DFT results

| Compound | Symmetry | Case | Theory | Result |
|---|---|---|---|---|
| orthorhombic Co5FeZr6 | Cmmm, orthorhombic | - | r2SCAN+rVV10 | density of states within about 0.4 eV of the Fermi level 0.542 states/eV per atom; spin polarisation near the Fermi level 49.56 %; largest spin moment on one atom 1.488 μB |
| B1 ScSe | - | rhenium-for-scandium substitution, x_Re = 25% | HISS | density of states within about 0.4 eV of the Fermi level 0.448 states/eV per atom |